## N-for-O substitution with extra F near the interface of a-SiO<sub>2</sub> capping a-InGaZnO<sub>4</sub> (model 2), 6.4 Å into the amorphous InGaZnO4 from interface 1
HSE results
remark: one site in one model; a metastable level; the glass itself may hold the carrier; includes a wider rearrangement of the stack; its depth differs with its charge; this method missed its lab check
thermodynamic charge-state transition energy (0/-1) measured from the valence band top of amorphous InGaZnO<sub>4</sub>: 2.00 eV

## SiMeCl3 adsorbed on Si(100)-(2×1), with one OH and one H on each dimer, and every OH on the same side of the row, coverage 0.85 per nm², intact
rev-vdW-DF2//r2SCAN+rVV10 results
remark: not checked against measurements; the clean slab may have lower forms
adsorption energy (negative if bound): -0.41 eV